Calculated properties

Crystal	Symmetry	Theory	Density of electronic states at εF [per eV per atom]
Sr2Ni4ZnGe3	P-4m2	r2SCAN	0.65